Calculated properties

DFT (r2SCAN) run on Hf5ZrSe8 in P1, [001] axis strained uniaxially by +1% finished: N(E) within ~0.4 eV of EF = 0.455 states/eV per atom, strain energy per atom = 0.771 meV per atom, uniaxial stress (+ tensile, − compressive) = 1.086 GPa
mBEEF run on Pt3AuSn8 in R-3, at 1.5 GPa finished: N(E) within ~0.4 eV of EF = 0.473 states/eV per atom
DFT (LDA) run on BeZrIrAl in P4_2/mmc finished: N(E) within ~0.4 eV of EF = 0.450 states/eV per atom
rVV10 run on TiNb3S4Se4 in P3m1, at 3 GPa finished: N(E) within ~0.4 eV of EF = 0.596 states/eV per atom, spin polarization around the Fermi energy = -3.64 %, largest single-site spin moment (m_max) = 0.278 μ_B
DFT (PBEsol) run on HfFe2Pd9 in P4/mmm finished: N(E) within ~0.4 eV of EF = 0.844 states/eV per atom, spin polarization around the Fermi energy = -35.47 %, G_VRH = 80.96 GPa, Hill-averaged Young's modulus = 213.9 GPa, c11 = 266.6 GPa, c12 = 167.4 GPa
hybrid DFT (HSE06) run on TiIrO4 in Pmmm finished: N(E) within ~0.4 eV of EF = 0.180 states/eV per atom
DFT (r2SCAN) run on Cu6Hf2TaAs6 in P-31m, (11-20) in-plane biaxial strain of +3% finished: N(E) within ~0.4 eV of EF = 0.346 states/eV per atom, strain energy per atom = 16.51 meV per atom, mean in-plane stress (negative in compression) = 5.296 GPa
hybrid DFT (HSE06) run on Y2Co6Al3B in P-6m2, -3% uniaxial strain along [0001], other dimensions held finished: N(E) within ~0.4 eV of EF = 0.287 states/eV per atom, largest single-site spin moment (m_max) = 1.740 μ_B
DFT (r2SCAN) run on HfPt6Ag in Cmmm, P4/mmm ordering finished: N(E) within ~0.4 eV of EF = 0.759 states/eV per atom
DFT (PBEsol) run on Ca7Bi3O2 in I4/mmm finished: N(E) within ~0.4 eV of EF = 0.427 states/eV per atom, G_VRH = 23.33 GPa, Hill-averaged Young's modulus = 59.44 GPa, c11 = 89.08 GPa, c12 = 34.43 GPa, c13 = 35.95 GPa
HSE12s+SOC run on RuPd3Ir2Si3 in Imm2 finished: N(E) within ~0.4 eV of EF = 0.457 states/eV per atom
AM05 run on Y5Ti3N8 in R-3m, [1-100] axis strained uniaxially by +1.6% finished: N(E) within ~0.4 eV of EF = 0.288 states/eV per atom
DFT (PBEsol) run on Fe5Sn2Si in Cmmm, +3% uniaxial strain along [010] (remark: not the ground state) finished: N(E) within ~0.4 eV of EF = 1.037 states/eV per atom, spin polarization around the Fermi energy = 9.94 %, largest single-site spin moment (m_max) = 2.511 μ_B, strain energy per atom = 3.413 meV per atom, uniaxial stress (+ tensile, − compressive) = 3.035 GPa
DFT (r2SCAN) run on La5Nb2O12 in C2/m (remark: doubtful: the cell may not be fully relaxed) finished: N(E) within ~0.4 eV of EF = 0.106 states/eV per atom
DFT (r2SCAN) run on CrPd12Zn3 in P4/mmm finished: N(E) within ~0.4 eV of EF = 0.912 states/eV per atom, spin polarization around the Fermi energy = 13.55 %, largest single-site spin moment (m_max) = 3.236 μ_B
optB88-vdW run on Sr3Rh7Cu2 in R-3m, 2.5 GPa finished: N(E) within ~0.4 eV of EF = 1.159 states/eV per atom
PBEsol+D3(BJ)-ATM run on CsUZrTe5 in Pmma, shear strain of +0.75% between the [001] and [010] directions finished: N(E) within ~0.4 eV of EF = 0.884 states/eV per atom, spin polarization around the Fermi energy = 69.16 %, largest single-site spin moment (m_max) = 1.785 μ_B
LAK run on Pd3Au8 in C2/m finished: N(E) within ~0.4 eV of EF = 0.263 states/eV per atom
DFT (PBEsol) run on SrCo2GeP in Fmm2, Fmm2 ordering finished: N(E) within ~0.4 eV of EF = 0.755 states/eV per atom, energy relative to the ordered I4mm structure = 8.435 meV per atom
DFT (PBEsol) run on BaAgNiAl5 in C2/c finished: N(E) within ~0.4 eV of EF = 0.324 states/eV per atom, energy relative to the ordered Imm2 structure = -7.707 meV per atom
DFT (PBEsol) run on ZrCo6Ge4Si2 in P-6m2, (0001) in-plane biaxial strain of +2% finished: N(E) within ~0.4 eV of EF = 0.712 states/eV per atom, strain energy per atom = 10.81 meV per atom, mean in-plane stress (negative in compression) = 6.802 GPa
DFT (LDA) run on RuInSe4 in P2_1/c finished: N(E) within ~0.4 eV of EF = 0.425 states/eV per atom
hybrid DFT (HSE06) run on NbTa5Mo6 in Immm, shear strain of +5.4% between the [001] and [010] directions finished: N(E) within ~0.4 eV of EF = 0.619 states/eV per atom
PBEsol+SOC run on URh2Ge2 in I4/mmm finished: N(E) within ~0.4 eV of EF = 1.376 states/eV per atom, largest single-site spin moment (m_max) = 1.596 μ_B, maximum absolute site-resolved orbital moment m_orb = 2.665 μ_B
rev-vdW-DF2 run on AlGa5N5As in P3m1, 3 GPa finished: N(E) within ~0.4 eV of EF = 0.142 states/eV per atom
hybrid DFT (HSE06) run on Sc4SbTe3 in Fmmm finished: N(E) within ~0.4 eV of EF = 0.484 states/eV per atom
PBEsol+SOC run on Sc6Ru4FeCo in P4/mmm, [100] axis strained uniaxially by +2% finished: N(E) within ~0.4 eV of EF = 0.900 states/eV per atom, largest single-site spin moment (m_max) = 1.784 μ_B, maximum absolute site-resolved orbital moment m_orb = 0.082 μ_B
DFT (r2SCAN) run on Co5NiAl6 in Cmmm finished: N(E) within ~0.4 eV of EF = 0.535 states/eV per atom
hybrid DFT (HSE06) run on Ba7Y3C2 in Cmmm finished: N(E) within ~0.4 eV of EF = 1.083 states/eV per atom
rev-vdW-DF2 run on Ta8Te3 in R-3m finished: N(E) within ~0.4 eV of EF = 0.995 states/eV per atom
DFT (r2SCAN) run on CoCu4 in P4_2/m, with the lattice vectors of PdCu4 finished: N(E) within ~0.4 eV of EF = 0.444 states/eV per atom, spin polarization around the Fermi energy = -35.53 %, largest single-site spin moment (m_max) = 1.873 μ_B
DFT (PBEsol) run on Zr2Ti2Ru3N7 in R3m, -1.5% biaxial strain in the (0001) plane finished: N(E) within ~0.4 eV of EF = 0.400 states/eV per atom, strain energy per atom = 7.321 meV per atom, mean in-plane stress (negative in compression) = -7.164 GPa